Simulation summary

| formula | symmetry | functional | result |
|---|---|---|---|
| Sc2NiOs3 | R-3m | DFT-r2SCAN | mean Bader charge on scandium atoms 1.61 e; mean Bader charge on nickel atoms -0.35 e; mean Bader charge on osmium atoms -0.96 e |
| Lu1 Pd4 Sc2 Si4 | Immm, #71 | DFT-r2SCAN | mean Bader charge on lutetium atoms 1.72 e; mean Bader charge on scandium atoms 1.60 e; mean Bader charge on palladium atoms -0.93 e; mean Bader charge on silicon atoms -0.30 e |
| Au3 Mg2 Y3 | P63/mcm, #193 | DFT-r2SCAN | mean Bader charge on yttrium atoms 1.61 e; mean Bader charge on magnesium atoms 1.47 e; mean Bader charge on gold atoms -2.59 e |
| Ca2RhIr3As4 | P-4m2 | DFT-r2SCAN | mean Bader charge on calcium atoms 1.43 e; mean Bader charge on rhodium atoms -0.29 e; mean Bader charge on iridium atoms -0.77 e; mean Bader charge on arsenic atoms -0.06 e |
| Cu1 Mn1 Pd1 Pt1 | F-43m, #216 | DFT-r2SCAN | mean Bader charge on manganese atoms 1.00 e; mean Bader charge on palladium atoms -0.38 e; mean Bader charge on platinum atoms -0.88 e; mean Bader charge on copper atoms 0.26 e |
| Al1 Sn1 V6 | Pm-3, #200 | DFT-r2SCAN | mean Bader charge on vanadium atoms 0.28 e; mean Bader charge on aluminum atoms -0.39 e; mean Bader charge on tin atoms -1.31 e |
| Co8 Pt3 | C2/m, #12 | DFT-r2SCAN | mean Bader charge on cobalt atoms 0.32 e; mean Bader charge on platinum atoms -0.86 e |
| N2 Sr6 Te3 | I4/mmm, #139 | r2SCAN+rVV10 | mean Bader charge on strontium atoms 1.42 e; mean Bader charge on nitrogen atoms -1.98 e; mean Bader charge on tellurium atoms -1.52 e |